| Crystal | Space group | Case | Method | Remark | Result |
|---|---|---|---|---|---|
| MgLa2P2 | - | film, in (100) orientation,, about 12 Å thick (on the ordered crystal's own axes), with Sm for the outermost La | DFT-PBEsol | - | density of states within about 0.2 eV of the Fermi energy 1.668 states/eV per atom; spin polarization ratio near the Fermi energy 71.23 %; largest atomic spin magnetic moment 5.656 μ_B |
| RuB2 | Pmmn | (100) surface, 8.6 Å film | DFT-PBEsol | - | density of states within about 0.2 eV of the Fermi energy 0.293 states/eV per atom |
| W7Ni6(10-11) | R-3m, No. 166 | 12.2 Å film | vdW-DF-cx | doubtful: it includes the strain energy of another functional's geometry | surface energy γ 3.68 J m-2 |
| famatinite Cu3SbS4 | I-42m, No. 121 | Bi replacing Sb (Bi_Sb), 1 in 4 | r2SCAN+SOC | - | density of states within about 0.4 eV of the Fermi energy 0.360 states/eV per atom |
| PbNbF6 | Fm-3m | (110) surface, 9.4 Å film | DFT-PBEsol | - | surface energy γ 0.21 J m-2 |
| Ba2PdAu6Si | R-3m, No. 166 | neutral Ba self-interstitial (Ba_i), 30-atom cell, from the pure elements | DFT-PBEsol | - | defect formation energy 0.11 eV |
| PtZnIn | F-43m | - | r2SCAN+SOC | - | density of states within about 0.2 eV of the Fermi energy 0.388 states/eV per atom; average Fermi velocity 10.30 10⁵ m/s |
| Sc3S2(0001) | R-3c, No. 167 | 8.8 Å film | DFT-PBEsol | - | density of states within about 0.2 eV of the Fermi energy 1.160 states/eV per atom |